DFT results

| Compound | Symmetry | System | Method | Remark | Result |
|---|---|---|---|---|---|
| Ga₅P₃Sb₂ | Imm2, No. 44 | in the unit cell of In₅P₃Sb₂ | r²SCAN | - | average distance from each atom to its closest neighbor 2.570 Å; average nearest-neighbor distance at the 4-coordinate Ga site 2.671 Å |
| CsBaSrO₆I | R3, No. 146 | - | GGA-PBEsol | doubtful | average distance from each atom to its closest neighbor 2.129 Å; lattice parameter a 6.104 Å |
| TiMnRhGe | F4̄3m, No. 216 | in the unit cell of TiMnRhSn | r²SCAN | doubtful | average distance from each atom to its closest neighbor 2.673 Å; average nearest-neighbor distance at the 8-coordinate Ge site 2.673 Å |
| AgZn₃InSe₅ | P1, No. 1 | in the unit cell of AgZn₃InS₅ | GGA-PBEsol | - | average distance from each atom to its closest neighbor 2.354 Å; average nearest-neighbor distance at the 4-coordinate Se site 2.403 Å |